PBEsol predicts that a neutral N monovacancy (VN) (site 2 of 4) in Ge₃Si₃N₈ (space group Imm2, orthorhombic) (28-atom cell, from the pure elements) (remark: doubtful: it includes the strain energy of another functional's geometry) has a formation energy of 3.27 eV.

WC predicts that the (11-20) surface of TaW2MoN4 (space group P3m1) (7.2 Å film) has a density of states within about 0.2 eV of the Fermi level of 0.588 states/eV per atom.

PBEsol predicts that AlIn₂Sc₂N₅ (space group R3m, rhombohedral) has a formation energy of -0.99 eV per atom.

PBEsol gives NiPtFeMn (space group P4mm, tetragonal) a formation energy of -0.07 eV per atom.